DFT results

Task: estimate the LDA result for the magnesium mercury tin phosphide MgHgSn2P4 [I-4, tetragonal].
Answer: formation energy -0.16 eV per atom

Task: estimate the PET-OMat-S+D3(BJ) (machine-learned potential) result for the silver indium aluminum telluride Ag2InAlTe4 [I-4, tetragonal].
Answer: formation energy -0.23 eV per atom

Q: What does LDA give for the hafnium tantalum tin selenide HfTaSnSe6 [P3m1, trigonal]?
A: The formation energy is -0.80 eV per atom.

Q: What does optB86b-vdW give for SrMgTiPt2 intermetallic [I-4m2, tetragonal]?
A: The formation energy is -0.76 eV per atom.

Task: estimate the r2SCAN-L result for PbHg3S3Te [Pmn2_1, orthorhombic] (remark: doubtful: it includes the strain energy of another functional's geometry).
Answer: formation energy -0.24 eV per atom

Task: estimate the PET-OMAD-S (machine-learned potential) result for Mg2ScIn intermetallic [P4/mmm, tetragonal].
Answer: formation energy -0.28 eV per atom

Task: estimate the HSE06 result for Sc3Mn2Pd intermetallic [P4/mmm, tetragonal].
Answer: formation energy -0.38 eV per atom

Q: What does r2SCAN+SOC give for MoVB4 [Immm]?
A: The formation energy is -0.52 eV per atom.